Calculated properties

otherwise H-covered Si(001) with a (2×1) reconstruction, reaction P(SiH3)3(g) → P(SiH3)2* + SiH3* (dissociative adsorption) at the two atoms of one dimer (bare Si and bare Si), surface supercell of 2.36 nm²
functional: transition-state theory on HSE06-D3(BJ)//r²SCAN+rVV10 with a ωB97M-V cluster correction
remark: r2SCAN+rVV10 missed its lab check on barriers
log10 of the rate of crossing the barrier in s⁻¹ (from the gas at 1 Torr, per free site, 1000 °C): 4.4
log10 of the rate constant of crossing the barrier in s⁻¹ (from the adsorbed state, 400 °C): 9.4
log10 of the rate constant of crossing the barrier in s⁻¹ (from the adsorbed state, 600 °C): 10.2
log10 of the rate constant of crossing the barrier in s⁻¹ (from the adsorbed state, 800 °C): 10.7
log10 of the rate constant of crossing the barrier in s⁻¹ (from the adsorbed state, 1000 °C): 11.0

β-Si₃N₄(0001) slab capped with 6.0 NH₂/nm² and 6.0 NH/nm², etch step (*N)2(*NH)SiF + HF(g) → (*N)2SiF2···*NH2 (HF adding across the Si-N back bond (to *NH); biaxially strained by +2%), in-plane cell area of 1.56 nm²
functional: transition-state theory on HSE06-D3(BJ)//r²SCAN+rVV10 with a CCSD(T) cluster correction
remark: r2SCAN+rVV10 missed its lab check on barriers
log10 of the rate of crossing the barrier in s⁻¹ (from the gas at 1 Torr, per free site, 25 °C): -12.1
log10 of the rate of crossing the barrier in s⁻¹ (from the gas at 1 Torr, per free site, 250 °C): -6.0
log10 of the rate of crossing the barrier in s⁻¹ (from the gas at 1 Torr, per free site, 600 °C): -2.7
log10 of the rate constant of crossing the barrier in s⁻¹ (from the adsorbed state, 25 °C): -9.4
log10 of the rate constant of crossing the barrier in s⁻¹ (from the adsorbed state, 250 °C): -0.5
log10 of the rate constant of crossing the barrier in s⁻¹ (from the adsorbed state, 600 °C): 4.2

Cl-covered Ge(111), reaction SiH4(g) + Cl* → SiH3* + HCl(g) (exchange with a surface group; the two bonds swap partners) at a surface Ge atom, surface supercell of 1.25 nm²
functional: transition-state theory on r²SCAN+rVV10
remark: not checked against measurements
log10 of the rate of crossing the barrier in s⁻¹ (from the gas at 1 Torr, per free site, 300 °C): -17.7
log10 of the rate of crossing the barrier in s⁻¹ (from the gas at 1 Torr, per free site, 400 °C): -14.6
log10 of the rate of crossing the barrier in s⁻¹ (from the gas at 1 Torr, per free site, 500 °C): -12.4

amorphous SiO₂ with a surface OH density of 4.1 nm⁻², etch step (*O)Si(OH)3 + H2O(g) → *OH + Si(OH)4(g) (H2O breaking the last Si-O back bond; once the site has reacted with 2 H2O), at the Si atom initially coordinated to four O atoms at 1.62, 1.63, 1.63 and 1.63 Å, breaking the 1.63 Å bond, 1.45 nm² supercell
functional: transition-state theory on RPBE//r²SCAN+rVV10
remark: r2SCAN+rVV10 missed its lab check on barriers; a higher saddle may lie on the way; one patch of a glass that a learned potential made; one site of one small amorphous model; the surface is metastable, as it has a lower form
log10 of the rate of crossing the barrier in s⁻¹ (from the gas at 1 Torr, per free site, 25 °C): -24.9
log10 of the rate of crossing the barrier in s⁻¹ (from the gas at 1 Torr, per free site, 250 °C): -13.6
log10 of the rate of crossing the barrier in s⁻¹ (from the gas at 1 Torr, per free site, 600 °C): -7.5
log10 of the rate constant of crossing the barrier in s⁻¹ (from the adsorbed state, 25 °C): -18.1
log10 of the rate constant of crossing the barrier in s⁻¹ (from the adsorbed state, 250 °C): -5.3

Si₀.₅Ge₀.₅(100)(2×1) with one H per dimer atom, etch step Cl2(g) → Cl (on a further Ge) + Cl (on a further Si), with the surface's Si-Ge parted (the first reaction of Cl2 near the Si-Ge dimer bond of (*Ge)2(*GeH)SiH), one Ge at the site coordinated before the step to H at 1.54 Å and Si at 2.40, 2.41 and 2.44 Å, 1.22 nm² simulation cell
functional: transition-state theory on RPBE//r²SCAN+rVV10
remark: r2SCAN+rVV10 missed its lab check on barriers; another bond may react more easily; one random arrangement of the alloy
log10 of the rate of crossing the barrier in s⁻¹ (from the gas at 1 Torr, per free site, 25 °C): -5.7
log10 of the rate of crossing the barrier in s⁻¹ (from the gas at 1 Torr, per free site, 250 °C): -2.2
log10 of the rate of crossing the barrier in s⁻¹ (from the gas at 1 Torr, per free site, 600 °C): -0.2

H-covered 4H-SiC(000-1), reaction SiH4(g) + H* → SiH3* + H2(g) (exchange with a surface group; the molecule's Si atom gives one of its own H atoms to the leaving group, and takes the surface's) at a surface C atom, 0.98 nm² cell
functional: transition-state theory on HSE06-D3(BJ)//r²SCAN+rVV10 with a ωB97M-V cluster correction
remark: not checked against measurements; a higher saddle may lie on the way; an unconfirmed saddle
log10 of the rate of crossing the barrier in s⁻¹ (from the gas at 1 Torr, per free site, 1100 °C): -1.7
log10 of the rate of crossing the barrier in s⁻¹ (from the gas at 1 Torr, per free site, 1350 °C): 0.0
log10 of the rate of crossing the barrier in s⁻¹ (from the gas at 1 Torr, per free site, 1600 °C): 1.3

GaN (000-1) face covered with adsorbed hydrogen, reaction H(g) + H* → H2(g) (abstraction by a radical) at a surface N atom, 75% H coverage of the top-layer atoms, lateral cell area 1.05 nm²
functional: transition-state theory on RPBE//r²SCAN+rVV10
remark: r2SCAN+rVV10 missed its lab check on barriers
log10 of the rate of crossing the barrier in s⁻¹ (from the gas at 1 Torr, per free site, 700 °C): 4.4
log10 of the rate of crossing the barrier in s⁻¹ (from the gas at 1 Torr, per free site, 900 °C): 4.6
log10 of the rate of crossing the barrier in s⁻¹ (from the gas at 1 Torr, per free site, 1100 °C): 4.8

bare rutile TiO2(110), ligand transfer O* + SO2Cl2 → O-SO2Cl* + Cl*, which hands Cl to a top Ti atom (originally bonded to 5 O), 1.15 nm² cell
functional: transition-state theory on rev-vdW-DF2//r²SCAN+rVV10
remark: not checked against measurements; a higher saddle may lie on the way; sensitive to the slab's thickness; the barrier may be largely the molecule's release from another site
log10 of the rate of crossing the barrier in s⁻¹ (from the gas at 1 Torr, per free site, 150 °C): -9.0
log10 of the rate of crossing the barrier in s⁻¹ (from the gas at 1 Torr, per free site, 250 °C): -7.1
log10 of the rate of crossing the barrier in s⁻¹ (from the gas at 1 Torr, per free site, 350 °C): -5.8
log10 of the rate constant of crossing the barrier in s⁻¹ (from the adsorbed state, 150 °C): -5.4
log10 of the rate constant of crossing the barrier in s⁻¹ (from the adsorbed state, 250 °C): -1.9
log10 of the rate constant of crossing the barrier in s⁻¹ (from the adsorbed state, 350 °C): 0.5

bare Ir(111), reaction NH3 → NH2* + H* (dissociative adsorption), 1.02 nm² cell
functional: transition-state theory on rev-vdW-DF2//r²SCAN+rVV10
remark: r2SCAN+rVV10 missed its lab check on barriers
log10 of the rate of crossing the barrier in s⁻¹ (from the gas at 1 Torr, per free site, 300 °C): 2.4
log10 of the rate of crossing the barrier in s⁻¹ (from the gas at 1 Torr, per free site, 400 °C): 2.5
log10 of the rate constant of crossing the barrier in s⁻¹ (from the adsorbed state, 100 °C): -2.7
log10 of the rate constant of crossing the barrier in s⁻¹ (from the adsorbed state, 200 °C): 0.6
log10 of the rate constant of crossing the barrier in s⁻¹ (from the adsorbed state, 300 °C): 2.7
log10 of the rate constant of crossing the barrier in s⁻¹ (from the adsorbed state, 400 °C): 4.2

otherwise H-covered In0.25Ga0.75N(0001), reaction NH3(g) + CH3* → NH2* + CH4(g) (exchange with a surface group; the molecule's H atom bonds to the surface group's C atom, and the rest of the molecule stays on the surface) at a surface Ga atom, H on three top atoms in four, a neighbouring Ga bears H, 1.11 nm² cell
functional: transition-state theory on r²SCAN+rVV10
remark: not checked against measurements; one random arrangement of the alloy
log10 of the rate of crossing the barrier in s⁻¹ (from the gas at 1 Torr, per free site, 700 °C): 3.6
log10 of the rate of crossing the barrier in s⁻¹ (from the gas at 1 Torr, per free site, 900 °C): 3.4
log10 of the rate of crossing the barrier in s⁻¹ (from the gas at 1 Torr, per free site, 1100 °C): 3.3
log10 of the rate constant of crossing the barrier in s⁻¹ (from the adsorbed state, 700 °C): 5.8
log10 of the rate constant of crossing the barrier in s⁻¹ (from the adsorbed state, 900 °C): 7.0
log10 of the rate constant of crossing the barrier in s⁻¹ (from the adsorbed state, 1100 °C): 7.8

bare monoclinic HfO2(-111), etch step NF3(g) → F (on 1 Hf) + NF2 (on 1 Hf) (NF3 breaking its N-F bond), 1.31 nm² cell
functional: transition-state theory on RPBE//r²SCAN+rVV10
remark: not checked against measurements
log10 of the rate of crossing the barrier in s⁻¹ (from the gas at 1 Torr, per free site, 25 °C): -7.7
log10 of the rate of crossing the barrier in s⁻¹ (from the gas at 1 Torr, per free site, 250 °C): -3.4
log10 of the rate of crossing the barrier in s⁻¹ (from the gas at 1 Torr, per free site, 600 °C): -0.8

β2(2×4) reconstruction of otherwise bare GaAs(001), reaction H2(g) + Cl* → H* + HCl(g) (exchange with a surface group; the molecule's H atom bonds to the surface group's Cl atom, and the rest of the molecule stays on the surface) at a surface Ga atom at the trench's edge, next to an H-covered As atom, in-plane cell area 2.55 nm²
functional: transition-state theory on HSE06-D3(BJ)//r²SCAN+rVV10
remark: not checked against measurements
log10 of the rate of crossing the barrier in s⁻¹ (from the gas at 1 Torr, per free site, 400 °C): -6.9
log10 of the rate of crossing the barrier in s⁻¹ (from the gas at 1 Torr, per free site, 550 °C): -4.9
log10 of the rate of crossing the barrier in s⁻¹ (from the gas at 1 Torr, per free site, 700 °C): -3.6